Simulation summary

According to MEAM (force field), isoferroplatinum (FePt₃) (+1.6% biaxial strain in the (001) plane) (remark: not the ground state; without LO-TO splitting) has a highest zone-center phonon of 212 cm⁻¹.
At the DFT-LDA level, Hf₂Nb₂CN₃ (Pmmm, orthorhombic) (on the lattice of Hf2Zr2CN3) shows a density of states within about 0.2 eV of the Fermi level of 0.399 states/eV per atom.
According to DFT (PBEsol), ZnCd₂Te₃ (Cmc2₁, orthorhombic) has a bulk modulus of 44 GPa.
At the DFT-LDA level, Mg₃CdSSeTe₂ (Cm, monoclinic) shows a volume of 29 Å³ per atom.
At the PET-OMAD-S (machine-learned potential) level, PdAg₃ (P6₃/mmc, hexagonal) shows a formation energy of 0.0 eV per atom.
According to HSE06+D3, Pb₂CdI₆ (P3̄1m, trigonal) (-1.5% biaxial strain in the (0001) plane) has a volume of 41 Å³ per atom.
According to r2SCAN meta-GGA, AuIn₂Ag₂Sb (R3̄m, rhombohedral) has a resistivity times mean free path, ρλ (along c) of 14.01 10⁻¹⁶ Ω m².
According to r2SCAN meta-GGA, Ni5SiAs (P4/mmm) has a formation energy of -0.3 eV per atom.
At the r2SCAN meta-GGA level, ζ-V₄C₃ shows a volume of 10 Å³ per atom.
At the PET-MAD-S 1.6 (machine-learned potential) level, Ba₈Cu₃Au (C2/m, monoclinic) shows a volume of 41 Å³ per atom.
According to DFT (PBEsol), ZrAuIn (F4̄3m, cubic) has a bulk modulus of 121 GPa.
According to r2SCAN meta-GGA, AuGa₄AlSb₆ (P3m1, trigonal) has a density of 5.895 g/cm³, a mean distance to the nearest neighbour of 2.654 Å, a lattice constant a of 4.326 Å, a lattice constant c of 21.44 Å and a mean distance from the Au site to its 4 nearest neighbours of 2.681 Å.